First-principles data

According to HSE, KBaP [F-43m] has a lattice constant a of 7.630 Å, a calculated density of 3.101 g/cm3, a mean nearest-neighbour (NN) spacing of 3.304 Å, a shortest bond length from Ba to its first coordination sphere of 3.304 Å and a largest Ba–ligand distance in the first coordination shell of 3.304 Å.
At the MS2 level, trigonal HfWNbC$_{3}$ [#156] (on the lattice of TiWNbC3) shows a near-Fermi-level density of states (DOS, window half-width ≈ 0.2 eV) of 0.318 states/eV per atom.
At the vdW-DF-cx level, orthorhombic TaWMo$_{2}$Se$_{8}$ [#44] (remark: doubtful: it includes the strain energy of another functional's geometry) shows a formation energy of -0.65 eV atom⁻¹.
According to DFT-LDA, monoclinic CrFeSe$_{2}$F$_{2}$ [#6] has a net magnetic moment μ of 0.98 μB/atom.